{"compound": "Co3 Pd1 Rh1", "space_group": "Cmmm", "method": "r²SCAN", "remark": "doubtful: it includes the strain energy of another functional's geometry", "excess enthalpy over a mechanical mixture of I4/mmm Rh2Co3 and I4/mmm Pd2Co3 [meV atom⁻¹]": 15.44}